## 4H-SiC (P63mc) doped with 7.6×10²⁰ cm⁻³ Cd (1.56% of the C sublattice), neutral dopants periodically arranged on hexagonal sites (4 Si neighbors, symmetry 3m), undoped lattice constants from r2SCAN, SOC omitted
r²SCAN results
remark: not checked against measurements
Cd contribution to the conduction band minimum: 3.5 %
minority-spin CBM minus majority-spin CBM: 0.034 eV